DFT results

We ran HSE06 on r2SCAN geometries on AlN (P63mc) with Tl on 2.78% of the Al sites (1.3×10²¹ cm⁻³) (periodic array of neutral dopants, at the undoped r2SCAN lattice, no spin-orbit coupling) (remark: this method missed its lab check) and found that its calculated ΔEg on doping (host-like band edges) is -0.678 eV. When Zn2SnO4 (P4122) with 12.5% of the Sn sites occupied by Sb (1.5×10²¹ cm⁻³) (neutral dopants on a regular lattice, r2SCAN cell of the dopant-free crystal, SOC off) is calculated with HSE06 on r2SCAN geometries (remark: this method missed its lab check), the calculated ΔEg on doping (host-like band edges) is -0.242 eV. When c-Ge (Fd-3m) at a substitutional Zn doping level of 3.4×10²⁰ cm⁻³ (atomic fraction 0.781%) (regularly spaced neutral dopants, constrained to the pristine r2SCAN cell, no SO coupling, CBM assigned to the L point) is calculated with r²SCAN (remark: the same calculation in HSE06 missed its lab check; the band edge that is followed isn't the host's outermost in this method), the calculated ΔEg on doping (host-like band edges) is -0.086 eV. We ran TASK on r2SCAN geometries on InSb:Ge (F-43m, N_Ge = 2.3×10²⁰ cm⁻³, 1.56% of Sb sites) (ordered neutral dopants, r2SCAN+rVV10 lattice parameters of the pristine host, spin-orbit coupling neglected) (remark: the same calculation in HSE06 missed its lab check) and found that its calculated ΔEg on doping (host-like band edges) is -0.019 eV.